Simulation summary

rhodium aluminide (Pm-3m), Ni in solid solution, element-rich limits at μi = μi(pure element) or where a vacancy formation energy reaches zero, other compounds neglected by DFT-r2SCAN (remark: this method missed its lab check; this route is in doubt) -> activation energy for Rh-vacancy-mediated diffusion at equilibrium under Rh-rich conditions, referenced to the most stable site 6.66 eV, equilibrium Ea for Rh-vacancy-assisted diffusion from the ground-state site, Al-rich 3.45 eV
beta-silicon nitride, pair made of Ti substituting for Si and antisite Si on the N sublattice, charge 0, spin 1/2, on the N site with 3 Si at a mean 1.73 Å, about Cs symmetry, nucleus: Ti with 4 N at 2.15 to 2.52 Å and 1 Si at 2.32 Å, part of the defect and with the most spin by DFT-HSE06 (remark: not checked against measurements) -> nuclear quadrupole coupling constant CQ of ⁴⁷Ti 66.3 MHz, EFG asymmetry parameter η 0.69